According to LDA, ZB AlN containing 4.17% lithium and 4.17% phosphorus (cation basis) (cell and ions relaxed to zero stress, single Al44Li2P2N48 SQS cell) (remark: not checked against measurements) has a lattice constant a of 4.335 Å.
According to r2SCAN+rVV10, the reaction H(g) + CH3* → CH4(g) (abstraction by a radical) at a surface C atom at a step's edge on otherwise H-passivated 4H-SiC(0001) surface with bilayer-high steps (next to an H-covered C atom, in-plane cell area 2.62 nm²) has a zero-point correction to the activation barrier (from the adsorbed state) of 0.01 eV, a zero-point correction to the transition-state energy (relative to the separated reactants) of 0.05 eV and a zero-point correction to the adsorption energy before reaction of 0.03 eV.